Computed values

Task: estimate the r²SCAN result for La2PdRh [Pm].
Answer: DOS within ~0.4 eV of EF 0.577 states/eV per atom, VRH shear modulus G 17.89 GPa, polycrystalline Young's modulus (Hill) 49.76 GPa, mixing energy relative to LaRh and LaPd in the Cmcm structure -14.14 meV per atom, νH 0.391 and aggregate compressional wave velocity VP 3.479 km s⁻¹

Task: estimate the r²SCAN result for Ba2IrGa [R3m].
Answer: DOS within ~0.4 eV of EF 0.900 states/eV per atom

Q: What does PBEsol give for Ti5MnRh4 [P4/mmm]?
A: The DOS within ~0.2 eV of EF is 0.749 states/eV per atom.

Q: What does HSE06 give for F on the O site (F_O) (5-fold site) in RbLiCrO4 (rubidium lithium chromium oxide) [#173] (substitution level 1/24)?
A: The computed largest spacing between adjacent energy levels near the Fermi level is 2.082 eV, the computed ε(lowest unoccupied) − ε(highest occupied) is 2.037 eV, the net spin magnetization integrated over the cell is 1 μ_B and the largest local magnetic moment (spin contribution) is 0.744 μ_B.

Q: What does PBEsol+DMFT give for Cd on the Al site (Cd_Al) in TiPtAl intermetallic [#194] (substitution level 1/12)?
A: The maximum long-time d-shell magnetic moment in the paramagnetic phase is 0.222 μ_B and the maximum equal-time d-shell moment is 1.638 μ_B.

Task: estimate the r²SCAN result for MgLu2TiO6 (magnesium lutetium titanium oxide) [#14].
Answer: volume 10.9 Å^3/atom

Q: What does HSE06 give for YAlGeO5 [#55]?
A: The computed largest spacing between adjacent energy levels near the Fermi level is 5.952 eV and the computed ε(lowest unoccupied) − ε(highest occupied) is 5.952 eV.

Task: estimate the HSE06 result for Nb on the Si site (Nb_Si) in CaIrO3-type MgSiO3 (substitution level 1/12) (remark: doubtful: two programs disagree under PBEsol).
Answer: largest local magnetic moment (spin contribution) 0.514 μ_B

Task: estimate the PBEsol+SOC result for a (111) slab of RhNi3 intermetallic [#221] (4.1 Å thick layer).
Answer: electron work function 5.19 eV

Task: estimate the r²SCAN result for PtAgCuAl9 [P4mm].
Answer: DOS within ~0.4 eV of EF 0.284 states/eV per atom

Task: estimate the r2SCAN+D3(BJ)-ATM result for a (010) slab of V4Pd intermetallic [#69] (4.2 Å thick layer).
Answer: computed Eg 0.00 eV

Q: What does HISS give for the (100) surface of FeSO4 [Pmn21] (5.9 Å film) (remark: not the ground state)?
A: The total magnetic moment per atom is 0.67 Bohr magnetons per atom.

Q: What does TM give for a (100) slab of BaAg2Zn2 intermetallic [#139] (4.7 Å thick layer) (remark: doubtful: it includes the strain energy of another functional's geometry)?
A: The specific surface energy is 0.86 J/m².

Q: What does TM give for Ta2Cr2O11 (tantalum chromium oxide) [#166] (remark: doubtful: it includes the strain energy of another functional's geometry)?
A: The formation energy per atom is -2.13 eV/atom.

Q: What does PBEsol+DMFT give for the (10-11) surface of PbMn2Cl6 [P-31m] (12.4 Å film)?
A: The maximum long-time d-shell magnetic moment in the paramagnetic phase is 4.872 μ_B and the maximum equal-time d-shell moment is 4.885 μ_B.

Q: What does r2SCAN+rVV10 give for Y on the Ca site (Y_Ca) in CaTiF6 (calcium titanium fluoride) [#12] (substitution level 1/4)?
A: The computed largest spacing between adjacent energy levels near the Fermi level is 5.201 eV and the computed ε(lowest unoccupied) − ε(highest occupied) is 0.000 eV.

Q: What does r2SCAN+D3(BJ)-ATM give for a (100) slab of PtCuAl4 intermetallic [#12] (13.4 Å thick layer)?
A: The computed Eg is 0.00 eV.

Q: What does r²SCAN give for Mn on the Co site (Mn_Co) (next to 2 Co, 2 Fe, 6 Ni and 2 Pt) in FeCo3PtNi3 intermetallic [#10] (substitution level 1/12)?
A: The DOS within ~0.4 eV of EF is 0.799 states/eV per atom, the degree of spin polarisation around EF is -64.49 %, the net spin magnetization integrated over the cell is 46.23 μ_B and the largest local magnetic moment (spin contribution) is 3.654 μ_B.

Q: What does HSE06+D3(BJ) give for RhSb3S8 [#166]?
A: The DOS within ~0.4 eV of EF is 0.332 states/eV per atom.

Task: estimate the HSE06 result for a (010) slab of AuGaS2 (gold gallium sulfide) [#9] (4.2 Å thick layer).
Answer: valence band maximum below the vacuum level 6.21 eV

Task: estimate the LDA result for K on the Ba site (K_Ba) in BaCuAs (barium copper arsenide) [#198] (substitution level 1/16).
Answer: computed largest spacing between adjacent energy levels near the Fermi level 0.694 eV and computed ε(lowest unoccupied) − ε(highest occupied) 0.000 eV

Task: estimate the PBEsol result for neutral C in an interstitial position (C_i) in La4Sn3 intermetallic [#220] (supercell size: 28 atoms) (remark: doubtful: the average over energy may be far from the value at the Fermi level itself, and can even change the other way).
Answer: DOS within ~0.4 eV of EF 0.665 states/eV per atom

Q: What does WC give for W on the Bi site (W_Bi) in Bi2Ge3O9 [#176] (substitution level 1/4)?
A: The net spin magnetization integrated over the cell is 3.001 μ_B and the largest local magnetic moment (spin contribution) is 1.967 μ_B.

Measurements on CdTe (zinc blende, F-43m) find an electron affinity of 4.28 eV (300 K).
Task: estimate the TPSS result for a (001) slab of CdTe (cadmium telluride) [#62] (7.7 Å thick layer) (remark: doubtful: the cells may differ in a second way, such as a distortion that only some of them made, so their differences needn't come from the stated change).
Answer: electron affinity (EA) 3.91 eV

Task: estimate the BLYP result for Mn on the Ti site (Mn_Ti) in ReO3-type TiF3 (substitution level 1/8) (remark: doubtful: it includes the strain energy of another functional's geometry).
Answer: ΔE_sub 2.38 eV

Task: estimate the rev-vdW-DF2 result for a (11-20) slab of In5AsSb4 [#166] (4.2 Å thick layer).
Answer: DOS within ~0.2 eV of EF 0.280 states/eV per atom

Task: estimate the optB88-vdW result for Ge substituting for Si in YPt2Si [Pnma] (1 in 8).
Answer: DOS within ~0.4 eV of EF 0.373 states/eV per atom

Q: What does r2SCAN+D3(BJ) give for a sheet of ZrTi3Se8 [R-3m] (2 layers)?
A: The cleaving energy is 0.38 J/m².

Task: estimate the r²SCAN result for a neutral Zn interstitial in BaZnGa [Pnma] (24-atom cell).
Answer: DOS within ~0.4 eV of EF 0.515 states/eV per atom

Q: What does vdW-DF3-opt1 give for a (10-10) slab of Cr2Mn intermetallic [#164] (10.2 Å thick layer) (remark: doubtful: it includes the strain energy of another functional's geometry)?
A: The specific surface energy is 3.48 J/m².

In the lab, Ga2O3 (C2/m) shows an electron affinity of 4 eV.
Q: What does r²SCAN give for a (0001) slab of α-Ga2O3 (9.0 Å thick layer)?
A: The electron affinity (EA) is 3.53 eV.

Q: What does SCAN give for Be2AlGaSi2N6 [#1] (remark: doubtful: it includes the strain energy of another functional's geometry)?
A: The mixing energy relative to BeAlSiN3 and BeGaSiN3 in the Cc structure is 1.404 meV per atom.